Computed values

Q: What does dielectric-dependent PBE0 give for amorphous Y0.6Ho0.4O1.5 on 4H-SiC (remark: a learned potential made the glass; 4f levels left out)?
A: The calculated insulator gap is 5.600 eV.

Q: What does dielectric-dependent PBE0 give for amorphous Ca0.8Si0.2O1.2 on GaN (remark: a learned potential made the glass)?
A: The calculated insulator gap is 5.915 eV.

Task: estimate the dielectric-dependent PBE0 result for amorphous Dy0.6Si0.4O1.24N0.31 on GaN (remark: a learned potential made the glass; 4f levels left out).
Answer: calculated insulator gap 5.349 eV

Q: What does dielectric-dependent PBE0 give for amorphous Al0.9Y0.1O0.91N0.39 on GaN (remark: a learned potential made the glass)?
A: The calculated insulator gap is 5.248 eV.

Task: estimate the dielectric-dependent PBE0 result for amorphous Y2Zr2O7 on 4H-SiC (remark: a learned potential made the glass).
Answer: calculated insulator gap 5.725 eV

Q: What does dielectric-dependent PBE0 give for amorphous Y0.9Ga0.1O1.5 on MoS2 monolayer (remark: a learned potential made the glass; this method failed its lab check)?
A: The calculated insulator gap is 5.679 eV.

Task: estimate the dielectric-dependent PBE0 result for amorphous Ga0.6Si0.4O1.03N0.44 on GaN (remark: a learned potential made the glass).
Answer: calculated insulator gap 4.828 eV

Task: estimate the dielectric-dependent PBE0 result for amorphous Zr0.8La0.2O1.63N0.18 on GaN (remark: a learned potential made the glass).
Answer: calculated insulator gap 4.618 eV

Q: What does dielectric-dependent PBE0 give for amorphous Sr0.9Tb0.1O1.05 on GaN (remark: a learned potential made the glass; 4f levels left out)?
A: The calculated insulator gap is 4.159 eV.

Task: estimate the dielectric-dependent PBE0 result for amorphous P2O5 on GaN (remark: a learned potential made the glass).
Answer: calculated insulator gap 8.908 eV

Task: estimate the dielectric-dependent PBE0 result for amorphous Si0.9Ba0.1O1.9 on InAlAs2 (remark: a learned potential made the glass; this method failed its lab check).
Answer: calculated insulator gap 8.278 eV

Q: What does dielectric-dependent PBE0 give for amorphous SiO1.45N0.36 on SiGe (remark: a learned potential made the glass; this method failed its lab check)?
A: The calculated insulator gap is 7.398 eV.

Q: What does dielectric-dependent PBE0 give for amorphous Al2O3 on monolayer WS2 (remark: a learned potential made the glass; this method failed its lab check)?
A: The calculated insulator gap is 7.250 eV.

Q: What does dielectric-dependent PBE0 give for amorphous Lu0.6Y0.4O1.29N0.14 on 4H-SiC (remark: a learned potential made the glass)?
A: The calculated insulator gap is 4.445 eV.

Q: What does dielectric-dependent PBE0 give for amorphous Ge0.6Al0.4O1.8 on Si (remark: a learned potential made the glass; this method failed its lab check)?
A: The calculated insulator gap is 6.662 eV.

Q: What does dielectric-dependent PBE0 give for amorphous SixHf1−xO2 (x = 0.6) on Ge (remark: a learned potential made the glass; this method failed its lab check)?
A: The calculated insulator gap is 7.980 eV.